Simulation summary

At the rev-vdW-DF2 level, PH₃ adsorbed on the clean Pd(111) surface (0.95 intact molecules per nm²) shows a min. d(P–Pd), adsorbate P to surface Pd of 2.44 Å.